Computed values

1. perovskite-type BaTiO3/BaSnO3 superlattice with (001) interfaces, 3 and 1 cation planes in turn, stress-free, space group Amm2, pseudocubic axes a ≤ b: DFT (PBEsol) (remark: the same calculation in PBEsol on the r2SCAN+rVV10 structure missed its lab check) optical permittivity along a 5.37, optical permittivity along b 5.37, optical permittivity along c 5.68
2. (100)-oriented anatase TiO2/GeO2 superlattice, 2 and 2 cation planes in turn, stress-free, space group Pmna, the ideal anatase cell's axes: DFT (PBEsol) (remark: the same calculation in PBEsol on the r2SCAN+rVV10 structure missed its lab check) optical permittivity along a 5.27, optical permittivity along b 5.38, optical permittivity along c 5.25
3. MgO/ZnO superlattice (rock salt, (110) orientation), 1 and 1 cation planes in turn, stress-free, space group P4/mmm, pseudocubic axes a ≤ b: r²SCAN+rVV10 (remark: not checked against measurements; from finite fields, so perhaps 2-3% low) optical permittivity along a 3.75, optical permittivity along b 3.75, optical permittivity along c 3.80
4. perovskite BaZrO3 with 1 Bi_Ba and 1 Li_Ba substitutions in 8 formula units, lowest arrangement found, stress-free, space group P4mm, pseudocubic axes a ≤ b ≤ c: PBEsol on r²SCAN+rVV10 geometries (remark: this method missed its lab check) optical permittivity along a 4.92, optical permittivity along b 4.92, optical permittivity along c 4.88
5. perovskite CaTiO3 with 6 Nd for Ca and 6 Al for Ti in 8 formula units, one quasi-random cell, stress-free, space group Pm, pseudocubic axes a ≤ b ≤ c: DFT-LDA (remark: the same calculation in PBEsol on the r2SCAN+rVV10 structure missed its lab check) optical permittivity along a 4.84, optical permittivity along b 4.87, optical permittivity along c 4.82
6. (001)-oriented anatase TiO2/HfO2 superlattice, 2 and 1 cation planes in turn, stress-free, space group C2/c, the ideal anatase cell's axes a ≤ b: PBEsol on r²SCAN+rVV10 geometries (remark: this method missed its lab check) optical permittivity along a 5.69, optical permittivity along b 5.69, optical permittivity along c 5.25
7. Ba-substituted perovskite SrTiO3 (4 Ba on Sr sites per 8 formula units), one quasi-random cell, (111) film at 0% biaxial strain, space group Cc, pseudocubic axes a ≤ b ≤ c: DFT-LDA (remark: the same calculation in PBEsol on the r2SCAN+rVV10 structure missed its lab check; for one orientation of the dopants) optical permittivity along a 6.32, optical permittivity along b 6.34, optical permittivity along c 6.34
8. CaO:Mg (rock salt, 2 Mg_Ca in 16 f.u.), one quasi-random cell, stress-free, space group Fmmm, pseudocubic axes a ≤ b ≤ c: PBEsol on r²SCAN+rVV10 geometries (remark: this method missed its lab check) optical permittivity along a 3.82, optical permittivity along b 3.82, optical permittivity along c 3.82
9. anatase TiO2 with 1 In for Ti and 1 interstitial H in 16 formula units, lowest arrangement found, stress-free, space group Pm, the ideal anatase cell's axes a ≤ b: DFT (PBEsol) (remark: the same calculation in PBEsol on the r2SCAN+rVV10 structure missed its lab check) optical permittivity along a 6.65, optical permittivity along b 6.33, optical permittivity along c 6.02
10. perovskite BaTiO3 with 2 Na for Ba and 2 Nb for Ti in 8 formula units, one quasi-random cell, stress-free, space group Cm, pseudocubic axes a ≤ b ≤ c: PBEsol on r²SCAN+rVV10 geometries (remark: this method missed its lab check) optical permittivity along a 5.98, optical permittivity along b 5.98, optical permittivity along c 5.52
11. perovskite GdScO3, (110) film at +2% biaxial strain, space group Pnma, pseudocubic axes a ≤ b: PBEsol on r²SCAN+rVV10 geometries (remark: this method missed its lab check) optical permittivity along a 4.92, optical permittivity along b 4.92, optical permittivity along c 4.67
12. RP-phase Sr4Ti3O10 co-doped with 1 La at the Sr site and 1 Sc at the Ti site per 2 f.u., lowest arrangement found, stress-free, space group P1, the ideal Ruddlesden-Popper cell's axes a ≤ b: PBEsol on r²SCAN+rVV10 geometries (remark: this method missed its lab check; the Ruddlesden-Popper cell can't hold tilts that may lower it) optical permittivity along a 5.44, optical permittivity along b 5.50, optical permittivity along c 5.28
13. CaO:Sr (rock salt, 8 Sr_Ca in 16 f.u.), one quasi-random cell, stress-free, space group P1, pseudocubic axes a ≤ b ≤ c: DFT (PBEsol) (remark: the same calculation in PBEsol on the r2SCAN+rVV10 structure missed its lab check) optical permittivity along a 3.88, optical permittivity along b 3.88, optical permittivity along c 3.88
14. anatase TiO2 co-doped with 2 La and 1 W on Ti sites per 16 formula units, lowest arrangement found, stress-free, space group P1, the ideal anatase cell's axes a ≤ b: DFT (PBEsol) (remark: the same calculation in PBEsol on the r2SCAN+rVV10 structure missed its lab check) optical permittivity along a 6.18, optical permittivity along b 6.00, optical permittivity along c 5.57
15. Zr-substituted perovskite PbTiO3 (2 Zr on Ti sites per 8 formula units), one quasi-random cell, stress-free, space group P4mm, pseudocubic axes a ≤ b ≤ c: DFT (PBEsol) (remark: the same calculation in PBEsol on the r2SCAN+rVV10 structure missed its lab check; functionals give different forms of the perovskite cell) optical permittivity along a 6.87, optical permittivity along b 6.87, optical permittivity along c 6.41
16. perovskite PbTiO3, (111) film at 0% biaxial strain, space group Cm, pseudocubic axes a ≤ b ≤ c: PBEsol on r²SCAN+rVV10 geometries (remark: this method missed its lab check) optical permittivity along a 7.55, optical permittivity along b 7.55, optical permittivity along c 7.10
17. anatase TiO2 with 1 Ti replaced by Zn plus 1 Zn interstitial per 16 f.u., lowest arrangement found, stress-free, space group Pm, the ideal anatase cell's axes a ≤ b: DFT (PBEsol) (remark: the same calculation in PBEsol on the r2SCAN+rVV10 structure missed its lab check; functionals give different space groups) optical permittivity along a 6.72, optical permittivity along b 6.51, optical permittivity along c 6.07